Simulation summary

the third intermediate in the aqueous cleavage of the Sb-O bond of Sb(OH)2-OSb(OH)2 (a cluster model of the native oxide of a III-V compound of Sb) by water, 3 further explicit waters, in pure water, associative path; at this point: adduct / ωB97M-V/SMD//B3LYP-D4 / Wiberg bond index of the Sb–O bond to the leaving group 0.16 / IAO partial charge of the central Sb 1.59 e / q_IAO(leaving O) -0.88 e
second transition state in the aqueous cleavage of the Sb-O bond of Sb(OH)2-OSb(OH)2 (a cluster model of the native oxide of a III-V compound of Sb) by HCl, 3 further explicit waters, etchant at 1 mol/L, its parts already together, associative path; at this point: H transfer / ωB97M-V/SMD//B3LYP-D4 / Wiberg bond index of the Sb–O bond to the leaving group 0.50 / IAO partial charge of the central Sb 1.53 e / q_IAO(leaving O) -0.94 e